We ran r2SCAN on Ta3Nb2Fe (space group Cmmm) (spins alternating (001) planes) and found that its crystallographic density D_x is 12.86 g/cm^3 and its mean nearest-neighbour distance is 2.754 Å.
We ran PBEsol on WRh (space group Amm2) and found that its crystallographic density D_x is 16.34 g/cm^3, its mean nearest-neighbour distance is 2.677 Å, its a-axis lattice constant is 2.732 Å, its unit-cell edge length b is 13.45 Å, its c-axis lattice parameter is 4.757 Å and its mean distance between the W site and its first-shell neighbors is 2.730 Å.
When HfGe2Si3N8 (space group Pm) is calculated with r2SCAN, the crystallographic density D_x is 5.154 g/cm^3, the mean nearest-neighbour distance is 1.773 Å, the a-axis lattice constant is 7.872 Å, the unit-cell edge length b is 3.037 Å, the c-axis lattice parameter is 7.882 Å and the β (conventional cell) is 117.2 deg.
When Zr2Ta2NbNi (space group C2/m) is calculated with r2SCAN, the crystallographic density D_x is 10.28 g/cm^3, the mean nearest-neighbour distance is 2.834 Å, the a-axis lattice constant is 9.257 Å, the unit-cell edge length b is 5.475 Å, the c-axis lattice parameter is 5.388 Å and the β (conventional cell) is 124.6 deg.
When UZn2Ge2 (space group I4/mmm) is calculated with PBEsol, the crystallographic density D_x is 9.754 g/cm^3, the mean nearest-neighbour distance is 2.630 Å, the a-axis lattice constant is 3.886 Å, the c-axis lattice parameter is 11.59 Å and the mean Zn-site bond distance (CN = 4) is 2.540 Å.
When Cu5BiO5 (space group C2/m) is calculated with r2SCAN, the crystallographic density D_x is 7.822 g/cm^3, the mean nearest-neighbour distance is 2.001 Å, the a-axis lattice constant is 9.721 Å, the unit-cell edge length b is 4.398 Å, the c-axis lattice parameter is 6.476 Å and the β (conventional cell) is 111.5 deg.
When LaScPtCoZn4 (space group Amm2) is calculated with r2SCAN, the crystallographic density D_x is 8.112 g/cm^3, the mean nearest-neighbour distance is 2.518 Å, the a-axis lattice constant is 7.505 Å, the unit-cell edge length b is 3.977 Å, the c-axis lattice parameter is 9.594 Å and the mean Co-site bond distance (CN = 9) is 2.582 Å.
When RuCo3Ni4Ge4 (space group P3m1) is calculated with r2SCAN, the crystallographic density D_x is 9.355 g/cm^3, the mean nearest-neighbour distance is 2.406 Å, the a-axis lattice constant is 4.037 Å, the c-axis lattice parameter is 10.10 Å and the mean Ru-site bond distance (CN = 11) is 2.581 Å.
When Pb2ZrO2Se2 (space group I4/mmm) is calculated with HSE06, the crystallographic density D_x is 8.088 g/cm^3, the mean nearest-neighbour distance is 2.556 Å, the a-axis lattice constant is 4.195 Å, the c-axis lattice parameter is 16.23 Å and the mean Pb-site bond distance (CN = 9) is 3.040 Å.
We ran PBEsol on SnHg4Se2Te3 (space group R3m) and found that its crystallographic density D_x is 9.325 g/cm^3, its mean nearest-neighbour distance is 2.920 Å, its a-axis lattice constant is 4.177 Å, its c-axis lattice parameter is 51.70 Å and its mean Hg-site bond distance (CN = 6) is 2.950 Å.
We ran HSE06+D3 on C10H4F2O2Se (space group Pnma) and found that its crystallographic density D_x is 2.026 g/cm^3, its mean nearest-neighbour distance is 1.265 Å, its a-axis lattice constant is 20.19 Å, its unit-cell edge length b is 11.41 Å, its c-axis lattice parameter is 3.886 Å and its mean Se-site bond distance (CN = 2) is 1.850 Å.
When ScZr4Tl5 (space group P4/mmm) is calculated with PBEsol, the crystallographic density D_x is 10.88 g/cm^3, the mean nearest-neighbour distance is 3.106 Å, the a-axis lattice constant is 3.194 Å, the c-axis lattice parameter is 21.41 Å and the mean Zr-site bond distance (CN = 12) is 3.142 Å.